Simulation summary

rhombohedral CI<sub>12</sub>Zr<sub>6</sub> (R-3) by r2SCAN+rVV10 shifted to the HSE06 gap => zero-frequency electronic refractive index 3.07, high-frequency relative permittivity 9.42, 589 nm refractive index 3.23, Δn(λ → ∞) 0.072, optical birefringence at 589 nm 0.110, direct optical absorption onset E<sub>onset</sub> at 1 μm⁻¹ 0.75 eV
trigonal InK<sub>3</sub>O<sub>9</sub>Pu<sub>2</sub> (P-3m1) by r2SCAN shifted to the HSE06 gap => zero-frequency electronic refractive index 2.21, high-frequency relative permittivity 4.86, 589 nm refractive index 2.37, Δn(λ → ∞) 0.026, optical birefringence at 589 nm 0.038, direct optical absorption onset E<sub>onset</sub> at 1 μm⁻¹ 2.69 eV